Calculated properties

r2SCAN run on hcp Ru (10-11)[1-210] symmetric tilt grain boundary containing Re, solute swapped for a Ru atom 1.9 Å from the plane of the boundary, one per 0.66 nm² of boundary area (remark: this method missed its lab check) finished: segregation energy from a substitutional site in bulk Ru (negative if bound) = 0.00 eV
r2SCAN run on Nb at the Ru/TiN coincidence phase boundary, (0001) plane of Ru against the Ti-terminated (111) plane of TiN, area per solute 1.01 nm², supercell with 16:13 surface cells, rotation angle 13.9°, in-plane strains in TiN of 0.3% and 0.3% (remark: not checked against measurements; an idealized interface, with no sites tried inside the TiN) finished: segregation energy from a substitutional site in bulk Ru (negative if bound) (most stable site) = -0.19 eV
PBEsol run on Sn-segregated Ru(0001)/TaN(0001) coincidence interface, with TaN in the WC prototype and Ta-terminated, area per solute 1.01 nm², supercell with 16:13 surface cells, rotation angle 13.9°, in-plane strains in TaN of 2.2% and 2.2% (remark: not checked against measurements; an idealized interface, with no sites tried inside the TaN) finished: segregation energy from a substitutional site in bulk Ru (negative if bound) (most stable site) = -0.51 eV